adsorbed GeH$_{4}$ on the hydroxylated ($\bar{1}$11) surface of monoclinic ZrO$_{2}$, with 4.5 bridging OH groups per nm², coverage 0.75 × 10¹⁴ cm⁻², molecular state by r2SCAN+rVV10 → shortest interfacial H-Zr bond, adsorbate H to substrate Zr 2.48 angstrom, largest change in germanium-hydrogen bond length on adsorption 0.014 angstrom
H2 adsorbed on Si-terminated ZrSi2(021) (axes c < a < b) by rev-vdW-DF2 → nearest-neighbour H_ads–Zr_surf distance 2.17 angstrom, internal H-H bond length of the adsorbate 0.80 angstrom